conversion of aqueous [Zr(C2O4)(H2O)6]²⁺ to [Zr(C2O4)(OH)(H2O)4]⁺ and H⁺ accompanied by loss of one H2O, ligand, in any protonation state: oxalate by LC-ωPBE-D3(BJ)/SMD//B3LYP-D4 with no outer waters and a literature proton hydration energy (remark: the same calculation in ωB97M-V/SMD missed its lab check; the method's mean absolute error on like measurements is 4.1 log units) => pK_a at 25 °C -4.1
WC (P-6m2, No. 187), free-standing 1.28 nm thick (0001) film, 9 atomic layers, W-terminated on both sides, ordered H adlayer of 6.8 atoms/nm² on the top surface, T = 300 K, transport along [11-20] by r2SCAN (remark: not checked against measurements) => G_ball/W 6.05 G₀/nm, specific ballistic conductance Gb/A 0.367 ×10¹⁵ S/m², ballistic conductance per unit area normalised by its bulk value 1.39, bulk-normalized conductivity (CRTA, same τ as bulk) 1.14, ballistic conductance ratio G/G_clean (same crystallographic direction) 0.930
zinc blende GaP (F-43m, No. 216), Ba replacing Ga (BaGa), Δμi = 0 for all elements, relative to the elemental phases by HSE06 (remark: not checked against measurements) => formation energy with the Fermi level at midgap 2.50 eV, stable charge state q at midgap EF -1 e, formation energy at the VBM for charge state 0 2.59 eV, formation energy at the VBM for charge state -1 3.63 eV
layered hexagonal (held flat) AlN with Ca on 2.08% of the cation sites and O on 2.08% of the anion sites, stress-free, one quasi-random Al47CaN47O cell by r2SCAN (remark: not checked against measurements) => total energy difference with respect to the wurtzite phase 224.0 meV per formula unit
RuAl(110)/Pca2_1-Hf0.5Zr0.5O2(001)/RuAl(110) heterostructure under short-circuit boundary conditions, 8 cation planes thick, ordered alloy, CsCl-type RuAl strained to fit the film, abrupt single-domain model, polarization counted from cubic fluorite, with 1/2 O added and 1/2 H added for each outermost cation at its top interface, at the bottom electrode by LDA on r2SCAN+rVV10 geometries (remark: the same calculation in r2SCAN+rVV10 missed its lab check; includes any change in the interface's bonding) => Φn(P away from electrode) − Φn(P toward electrode) -0.09 eV
α-cristobalite SiO2(101) with a single-silanol surface concentration of 4.9 × 10¹⁴ cm⁻², reaction O-Zr(NEtMe)3* → O-Zr(NEtMe)(NMeCHMe)* + HNEtMe (hydrogen transfer between ligands; following O-H* + Zr(NEtMe)4 → O-Zr(NEtMe)3* + HNEtMe; the grafted Zr is bonded to one O and one OH of the surface), simulation cell of area 1.63 nm² by rev-vdW-DF2//r2SCAN+rVV10 (remark: not checked against measurements; other bonds change too) => reaction energy ΔE with the products at infinite separation 1.63 eV, surface reaction energy before desorption of the gaseous product 0.43 eV, desorption energy of the gas-phase product 1.19 eV
gas-phase Si(CH3)3(N(CH3)2) + PH3 ⟶ CH3N(CH3)Si(CH3)2PH2 + CH4 by PBE0-D3(BJ)//ωB97X-D3(BJ) => H(products) − H(reactants) at 298 K -31.9 kJ mol⁻¹
MoSe2 (2H polytype, P63/mmc) containing 6.7×10²⁰ Sb atoms per cm³ on 2.08% of its Se lattice sites, bulk layered compound, periodic impurities in the neutral charge state, lattice vectors from r2SCAN+rVV10 before doping, SOC off by HSE06 on r2SCAN+rVV10 geometries (remark: not checked against measurements) => number of valence-band holes per acceptor 1, calculated energy gap of the pure host crystal 1.388 eV